{"formula": "ScZrMo4", "sg": "F-43m", "xc": "r2SCAN meta-GGA", "bare plasma frequency ωpl [eV]": 4.90, "√⟨v_F²⟩ [×10⁵ m/s]": 4.59, "ρ0λ product [×10⁻¹⁶ Ω m²]": 10.8}
{"formula": "La3Cu3Ga2", "sg": "#63", "xc": "r2SCAN meta-GGA", "La 5d electron count per atom (filled states)": 2.3, "centroid of the occupied La 5d PDOS (EF = 0) [eV]": -1.90, "La 4f electron count per atom (filled states)": 0.2, "centroid of the occupied La 4f PDOS (EF = 0) [eV]": -1.41, "Cu 3d electron count per atom (filled states)": 9.7, "centroid of the occupied Cu 3d PDOS (EF = 0) [eV]": -3.09}
{"formula": "AgMgSn2Se4", "sg": "#10", "xc": "r2SCAN meta-GGA", "optical absorption per unit volume of a small spherical particle in water between 400 and 700 nm [μm²/μm³]": 7.6, "optical absorption per unit volume of a small spherical particle in water between 700 and 1350 nm [μm²/μm³]": 6.1}
{"formula": "Sr3La3Si4", "sg": "#38", "xc": "r2SCAN meta-GGA", "G [GPa]": 32.0, "E-modulus [GPa]": 78.4, "Poisson's ratio": 0.23, "mass density [g/cc]": 4.42, "bulk modulus (K) [GPa]": 47.7, "Ranganathan–Ostoja-Starzewski anisotropy index": 0.08}
{"formula": "NaGa2I8", "sg": "#12", "xc": "r2SCAN+rVV10", "NN Ga–I separation [Å]": 2.55, "NN Na–I separation [Å]": 3.11}
{"formula": "Ba2YCoO5", "sg": "#14", "xc": "r2SCAN+U", "mh* along b [mₑ]": 6.1, "effective mass of holes at 2° to the a-axis [mₑ]": 17, "m* of holes at 2° from the normal to (001) [mₑ]": 40}
{"formula": "HgMn3Cl8", "sg": "#166", "xc": "r2SCAN+U+rVV10", "me* [mₑ]": 0.53}
{"formula": "Ca2Ir2InSn3", "sg": "#8", "xc": "r2SCAN meta-GGA", "remark": "metallic, and in good metals electrons carry most of the heat", "bulk/shear modulus ratio": 1.99, "longitudinal wave speed cL [km s⁻¹]": 4.00, "transverse elastic wave velocity vt [km s⁻¹]": 2.20, "average elastic wave velocity vm [km s⁻¹]": 2.45, "θ_Debye [K]": 259, "κL,min [W/(m·K)]": 0.59}